Computed values

SG4 gives ordered Cd0.5Zn0.5S0.75Te0.25 in #160 (remark: without LO-TO splitting) a highest phonon wavenumber at q = 0 (without LO–TO splitting) of 326 1/cm. r2SCAN meta-GGA gives ordered Cs0.25Rb0.75Cl2 in #8 (using the CsRb3Br8 cell parameters) (remark: without LO-TO splitting) a highest phonon wavenumber at q = 0 (without LO–TO splitting) of 321 1/cm. HSE06 hybrid DFT gives LaY2NC2 in #164 (-2% (0001) biaxial strain) (remark: without LO-TO splitting) a highest phonon wavenumber at q = 0 (without LO–TO splitting) of 490 1/cm. GFN1-xTB (tight binding) gives Ga5NP4 in Imm2 (remark: without LO-TO splitting) a highest phonon wavenumber at q = 0 (without LO–TO splitting) of 400 1/cm. GGA-PBEsol gives In7As3Sb4 in #160 (remark: without LO-TO splitting) a highest phonon wavenumber at q = 0 (without LO–TO splitting) of 207 1/cm. PET-MAD-S 1.6 (machine-learned potential) predicts that K2CaCdSb2 in #115 (uniaxial strain ε = +1.2% along [100]) (remark: without LO-TO splitting) has a highest phonon wavenumber at q = 0 (without LO–TO splitting) of 204 1/cm. GGA-PBEsol predicts that NiAs-type AlP in #194 (at 8 GPa) (remark: without LO-TO splitting) has a highest phonon wavenumber at q = 0 (without LO–TO splitting) of 466 1/cm. GGA-PBEsol predicts that Mg4SeTe3 in R3m (remark: without LO-TO splitting) has a highest phonon wavenumber at q = 0 (without LO–TO splitting) of 302 1/cm.